| crystal | space group | system | theory | result |
|---|---|---|---|---|
| rhombohedral ordered Ga0.5Al0.5As0.75Sb0.25 | R3m | (11-20) surface, slab thickness = 10.4 Å | HSE06 | E_vac − E_CBM 4.05 eV |
| PbCl2-type ThS2 | Pnma | (001) surface, slab thickness = 4.3 Å | r2SCAN+D3(BJ) | E_vac − E_CBM 3.63 eV |
| In4Ga2P3Sb2As | Cm | - | HSE06 | calculated bandgap 0.65 eV |
| sphalerite (ZnS) | - | copper atom occupying a zinc lattice site (Cu_Zn), substitution level 1/16 | GGA-PBEsol | energy of substitution 1.67 eV |